{"formula": "Ba2IrPaS6", "sg": "#225", "xc": "r²SCAN shifted to the HSE06 gap", "direct optical absorption coefficient α at λ = 589 nm [per μm]": 0.00, "theoretical maximum power conversion efficiency of a 0.5 μm thick solar cell from direct absorption [%]": 14.2}
{"formula": "Rb2InGaBr6", "sg": "Fm-3m", "xc": "r²SCAN+rVV10 shifted to the HSE06 gap", "direct optical absorption coefficient α at λ = 589 nm [per μm]": 61, "theoretical maximum power conversion efficiency of a 0.5 μm thick solar cell from direct absorption [%]": 11.3}
{"formula": "CaK4S12U3", "sg": "#229", "xc": "r²SCAN shifted to the HSE06 gap+SOC", "direct optical absorption coefficient α at λ = 589 nm [per μm]": 23, "theoretical maximum power conversion efficiency of a 0.5 μm thick solar cell from direct absorption [%]": 29.6}
{"formula": "EuHgNaSb", "sg": "#216", "xc": "r²SCAN+rVV10 shifted to the HSE06 gap", "direct optical absorption coefficient α at λ = 589 nm [per μm]": 80, "theoretical maximum power conversion efficiency of a 0.5 μm thick solar cell from direct absorption [%]": 23.8}